First-principles data

Task: estimate the HSE result for Fe at a substitutional site (Fe_C) in cubic diamond (carbon) (charge -1, spin 1/2, about C3v symmetry, nucleus: C with 4 C at 1.49 to 1.55 Å, 2.64 Å from the atom with the most spin, mean of 3 alike).
Answer: carbon-13 contact hyperfine coupling 16.9 MHz, dipolar ¹³C hyperfine coupling constant T (A∥ = a_iso + 2T) 1.88 MHz, Voronoi spin population of the atom 0.019 electrons, atomic s spin population ρs (PAW sphere) 0.002 electrons and integrated p spin density inside the atomic PAW sphere 0.007 electrons

Q: What does RPBE on rescaled r2SCAN geometries give for a freestanding NW (wire axis ∥ [110], D = 0.45 nm) of ScAl (space group Pm3̄m, cubic) (4 atoms per repeat, as Al2Sc2) (remark: not checked against measurements)?
A: The per-atom excess energy E_exc vs. bulk (0 K) is 1.621 eV atom⁻¹ and the excess energy normalized by the nominal surface area at 0 K is 1.50 J m⁻².

Task: estimate the r2SCAN ΔSCF on r2SCAN+rVV10 geometries result for a C atom (in C9H17N2Zr; bonded to 3 H and N; one of 4 alike) of the adsorbed product of the step O-H* + ZrCp(NMe2)3 → O-Zr(C5H5)(NMe2)2* + HNMe2 on hydroxylated wurtzite ZnO(0001) (5.6 bridging OH/nm²) (coverage 0.92 per nm²) (remark: its lab check passed, but had no case like this; the slab has an unscreened polarization field; the slab's own field lowers the top's lines by roughly 0.2 eV against the substrate's; the product may have lower forms).
Answer: BE(C 1s) relative to E_vac of the surface prior to adsorption (single-line experimental calibration) 288.22 eV

Q: What does LAK on r2SCAN geometries give for ZnO:Ta (P6₃mc) with [Ta] = 5.9×10²⁰ cm⁻³ (1.39% of Zn sites) (periodic array of neutral dopants, at the undoped r2SCAN lattice, site symmetry 3m, no spin-orbit coupling) (remark: not checked against measurements; another form is close in energy, and other methods may prefer it)?
A: The change in VBM energy due to doping, with the host atom cores as reference is -0.021 eV, the valence-band-edge spectral weight after doping is 89 % and the VBM weight on Ta is 0.0 %.

Task: estimate the ωB97M-V/C-PCM//B3LYP-D4 result for the breaking of the Si-N bond by HF₂⁻(aq) in SiN_x modeled as the cluster Si(NH₂)₃-NH₂ (6 further explicit waters, etchant at 1 mol/L, an alternative to the lowest path found, associative path) (remark: this method missed its lab check; ωB97M-V's Si-N barriers are far below those from measured etch rates).
Answer: ΔG‡(25 °C, largest rise from reactants or any earlier minimum) 42.0 kJ mol⁻¹

Task: estimate the r2SCAN on r2SCAN+rVV10 geometries result for a Co atom (bonded to 5 C and Co, and to Ge of the surface) of intact adsorbed dicobalt hexacarbonyl tert-butylacetylene on bare Ge(100) in the p(2×2) buckled-dimer reconstruction (coverage 0.78 per nm²) (remark: partly dissociated, with a bond stretched by over 18%).
Answer: net Bader charge of the cobalt atom in the ground state 0.48 e, Q_Bader of Co (final state, incl. core-hole charge) 0.34 e and screening electrons gained by the adsorbate with the core hole (Bader count, which overstates charge transfer) 0.43

Task: estimate the TASK on r2SCAN+rVV10 geometries result for γ-InSe in space group R3m with As on 6.25% of its Se sites, N(As) = 1.1×10²¹ cm⁻³ (bulk layered crystal, periodic array of neutral dopants, site beside 3 In (in its layer's lower half, along z), at the undoped r2SCAN+rVV10 lattice, site symmetry 3m, no spin-orbit coupling) (remark: not checked against measurements; another form is close in energy, and other methods may prefer it).
Answer: hole Fermi energy (Ev − EF) with the acceptors replaced by host atoms and their holes compensated by jellium 0.481 eV

Q: What does rev-vdW-DF2 with HSE06 band edges give for Sr on Zn's site in ZnTe (space group F-43m) (with the pure elements as reservoirs) (remark: not converged with the cell's size; not checked against measurements)?
A: The defect formation energy E^f for a mid-gap Fermi level is -0.86 eV and the stable charge state q at midgap EF is 0.00 e.

Task: estimate the r²SCAN result for Nb_Si at the C core of the vacancy-type Frank partial in SiC (carborundum) (space group P6₃mc, hexagonal) (4H polytype, Burgers vector 1/4[0001], line along ⟨11-20⟩, fault plane (0001), lowest core structure found, one defect per 12.3 Å of line) (remark: not checked against measurements).
Answer: (+1/0) transition level above the bulk valence band maximum for the defect at the dislocation core 1.27 eV, charge transition level ε(+1/0) in the bulk, relative to the VBM 1.78 eV and charge transition level ε(0/-1) in the bulk, relative to the VBM 2.43 eV

Task: estimate the RPBE//rev-vdW-DF2 result for the step H₂O* + F* → HF* + OH* on Ir(211) with a preadsorbed F coverage of 12.8 nm⁻² (1.09 nm² cell) (remark: the layer rearranges into a higher form than its reference, and a lower one may exist; it binds differently on the clean surface; the clean surface's value is doubtful; the top lies below the separated reactants or products).
Answer: ΔETS relative to the clean surface (gas-phase reference for both) 0.66 eV

Q: What does rev-vdW-DF2//r2SCAN+rVV10 give for the etch step *Co + *F → CoF(g) (the Co is an adatom, and takes F from the terrace) on Co(0001) with 1.2 F per nm² on its terrace (0.84 nm² cell) (remark: not checked against measurements; the open-shell product is less sure)?
A: The ΔEr for forming the separated products is 3.55 eV and the desorption energy of the gaseous reaction product is 3.55 eV.

Q: What does r2SCAN+rVV10 give for a top Hf atom (originally bonded to 4 O and 3 Cl) carrying 1 CF3COO (the surface has 1 Cl fewer) on chlorinated (1̄11) facet of m-HfO₂ carrying 9.2 Cl per square nanometre (1.31 nm² cell) (remark: includes the strain of a crowded layer)?
A: The Bader charge of the Hf atom is 2.56 e, the Σq_Bader over the ligands is -0.76 e, the outward shift of the Hf atom is 2.72 angstrom, the shortest Hf–surface bond length is 2.08 angstrom and the CN of Hf to the surface (remaining bonds, excluding ligands) is 3.

Q: What does PBEsol + non-self-consistent spin-orbit coupling on rescaled r2SCAN geometries give for a free-standing 1.14 nm thick (001) film of TaP (space group I41md) (8 atomic layers, unlike faces with the top one Ta-terminated, with 9 H atoms/nm² adsorbed in an ordered layer on the top face, 300 K, current along the more conductive in-plane <100> axis) (remark: not checked against measurements)?
A: The ballistic conductance per unit width G/W is 6.65 G₀/nm, the conductance per unit cross-section in the ballistic limit is 0.455 ×10¹⁵ S/m², the conductance per unit cross section relative to bulk in the ballistic limit is 12.7 and the conductivity ratio σ/σ_bulk assuming equal, constant relaxation times is 10.9.

Task: estimate the r2SCAN+rVV10//rev-vdW-DF2 result for the reaction Al(iPr-amd)Cl2* → AlCl2* + iPr-amd* on Al-terminated NiAl(100) (iPr-amd: N,N'-diisopropylacetamidinate) (remark: this method puts whole depositions too far uphill).
Answer: reaction energy at infinite separation of the adsorbed species -0.04 eV

Task: estimate the PBEsol + non-self-consistent spin-orbit coupling on rescaled r2SCAN geometries result for a free-standing (001) nanofilm (thickness 1.88 nm) of IrSi (iridium monosilicide) (space group Pnma, orthorhombic) (24 atomic layers, both faces Si-terminated and cut 0.89 Å above the next Ir layer).
Answer: density of states at the Fermi level 0.433 states/(eV atom)

Q: What does r²SCAN give for an In atom (bonded to 5 O; 3.75 Å from the defect) at an O vacancy (charge 0; the missing O was bonded to 4 In; nearest metals In at 2.0 Å, In at 2.1 Å, In at 2.5 Å, In at 2.7 Å and Ga at 3.4 Å) in amorphous In-Ga-Zn oxide (In:Ga:Zn = 4:1:1) (remark: not checked against measurements; a learned potential made the glass; with the core hole its sign may differ)?
A: The initial-state ΔBE(In 1s) vs. the In mean in the defect-free film is -0.26 eV and the initial-state chemical shift of the In 1s XPS binding energy from the same atom's defect-free value is 0.20 eV.